DFT results

Task: estimate the DFT-r2SCAN result for Na5LiB6O12 (C2).
Answer: bulk modulus B 54 GPa

Q: What does DFT-r2SCAN give for HfWO4 (P-1) (NM calculation)?
A: The bulk modulus B is 219 GPa.

Task: estimate the r²SCAN+U result for CuSiO3 (Pmma).
Answer: bulk modulus B 50 GPa

Task: estimate the DFT-r2SCAN result for Ba2Ru2O7 (Ima2).
Answer: bulk modulus B 139 GPa